DFT results

formula  case  functional  remark  shift in electron barrier height (positive if the EWF increases) [eV]
Cl interstitial in a metal–insulator–metal stack of amorphous HfO₂ with Ru(0001) electrodes  distance to the outermost electrode plane 1.8 Å, interface 1, sheet density 10.5×10¹³ cm⁻²  LAK  one site in one model; only its sign was checked against measurements  0.04
Hf site occupied by La in a stack of amorphous HfO₂ between two TiN(001) contacts  2.5 angstrom from the electrode's outer atomic plane at interface no. 1, bonding partners 1 N and 5 O, 8.6×10¹³ per square centimetre  HSE06  one site in one model; includes a wider rearrangement of the stack; another form of the defect shifts it differently; only its sign was checked against measurements  0.43
Sr-for-Hf substitution in a metal-insulator-metal structure of monoclinic HfO₂(010) with Mo(110) contacts and 5.6 nm⁻² of excess O  interface 1, 2.9 Å from the electrode's outer plane, site bound to 7 O, 9.4×10¹³ /cm²  HSE06  one site in one model; only its sign was checked against measurements  0.29
interstitial fluorine in a monoclinic ZrO₂(010) stack between TiN(001) electrodes, enriched by 5.5 O per nm²  2.4 Å deep in the electrode from interface 1, areal density 9.2×10¹³ cm⁻²  LAK  one site in one model; the defect moves or rebonds away from this site; another form of the defect shifts it differently; only its sign was checked against measurements  0.00